First-principles data

According to HSE06, the monoclinic Zr$_{6}$N$_{5}$(110) surface [C2/m, monoclinic] (d$_{slab}$ = 9.3 Å) has a calculated bandgap energy of 0.0 eV.
At the MACE-MPA-0 (machine-learned potential) level, a neutral Ac-on-Sc antisite defect in orthorhombic AcScO$_{3}$ [Imma, orthorhombic] (vs. pure elements, 30 atoms/cell) shows a defect formation enthalpy ΔH$_{f}$ of 3.9 eV.
According to SevenNet-0 (machine-learned potential), rhombohedral SrIrZn$_{2}$ [R$\bar{3}$m, rhombohedral] has a bulk modulus B of 70 GPa.
At the r2SCAN level, the CuAl2-type Ta$_{2}$Ni(100) surface [I4/mcm, tetragonal] (d$_{slab}$ = 9.2 Å) shows a WF of 3.7 eV.
According to r2SCAN, RbK₂ReO₄ [I4̄] has an E$_{f}$ of -1.8 eV atom⁻¹.
According to rMS-RPBEl, tetragonal Mo$_{5}$Ag$_{2}$ [I4/mmm, tetragonal] has a mean density of states in a window of roughly ±0.4 eV centred on E$_{F}$ of 0.800 states/eV per atom.
At the EV93 level, a Pd-on-Ag substitution in rhombohedral Ca$_{2}$AgO$_{6}$I [R3, rhombohedral] (1 in every 4 substituted) shows a calculated maximum gap around the Fermi energy of 0.632 eV and a calculated energy gap between occupied and unoccupied states of 0.000 eV.
At the r2SCAN level, neutral Ar at an interstitial site in orthorhombic GdMnGe$_{2}$O$_{7}$ [Cmme, orthorhombic] (vs. pure elements, 44 atoms/cell) (remark: doubtful: it includes the strain energy of another functional's geometry) shows a defect formation enthalpy ΔH$_{f}$ of 5.8 eV.
According to HSE06, the rhombohedral AgCu$_{3}$Al$_{3}$(11$\bar{2}$0) surface [R3m, rhombohedral] (d$_{slab}$ = 4.1 Å) (remark: doubtful: the cells may differ in a second way, such as a distortion that only some of them made, so their differences needn't come from the stated change) has a mean density of states in a window of roughly ±0.2 eV centred on E$_{F}$ of 0.272 states/eV per atom.
At the HSE06 level, the rhombohedral VTi$_{3}$C$_{3}$N(11$\bar{2}$0) surface [R3m, rhombohedral] (d$_{slab}$ = 7.5 Å) shows a WF of 3.8 eV.
At the rMS-RPBEl level, tetragonal Ba$_{3}$Rh$_{2}$O$_{7}$ [I4/mmm, tetragonal] shows a mean density of states in a window of roughly ±0.4 eV centred on E$_{F}$ of 0.603 states/eV per atom, a spin polarization near the Fermi level of -32.50 % and a maximum local spin moment of 0.460 μ_B.
According to WC, Ca3HfSn2N6 [C2/m] (remark: doubtful: it includes the strain energy of another functional's geometry) has a mixing enthalpy with respect to R$\bar{3}$m CaHfN$_{2}$ and R$\bar{3}$m CaSnN$_{2}$ of 58.10 meV/atom.